Calculated properties

When tetratantalum hafnium pentacarbide (space group Immm) (uniaxial strain ∥ [001]: +1%, transverse dimensions constant) is calculated with PBEsol, the density of states N(E) averaged over approximately E_F ± 0.2 eV is 0.272 states/eV per atom.
When D022 vanadium trialuminide is calculated with r2SCAN, the elastic tensor component C33 is 287.8 GPa, the elastic tensor component C44 is 115.8 GPa, the Poisson's ratio (Hill) is 0.171, the isotropic aggregate V_P is 8.598 km/s, the S-wave velocity of the polycrystalline material is 5.414 km/s and the Debye temperature derived from elastic moduli is 729.1 K.